Computed values

r2SCAN+rVV10 run on (100) face of ZnCl₂ in the δ phase, reaction Zn* + 2 Cl* + CO(g) → Zn vacancy + ZnCl2(CO)(g) at a top Zn atom (originally bonded to 4 Cl), 1.82 nm² surface cell (remark: not checked against measurements) finished: overall reaction energy per atom removed = 2.36 eV
RPBE//r2SCAN+rVV10 run on HfF4(100), reaction Hf* + 4 F* + 3 SiI4(g) → Hf vacancy + HfFI3(g) + 3 SiFI3(g) at a top Hf atom (originally bonded to 6 F), 1.52 nm² cell (remark: r2SCAN+rVV10 missed its lab check on which materials etch) finished: overall reaction energy per atom removed = 0.45 eV